When a surface O atom (bonded to Ir, and to B of the adsorbate; 0.8 Å above the adsorbate-free surface's top heavy atom) beside intact adsorbed BCl3 on p(2×2)-O/Ir(111) (0.25 ML, fcc hollow) (coverage 0.98 per nm²) is calculated with r²SCAN+rVV10 (remark: partly dissociated, with a bond stretched by over 18%; a bond of the surface opens), the bond length O-Ir is 2.00 Å and the bond length O-B (to the adsorbate) is 1.33 Å.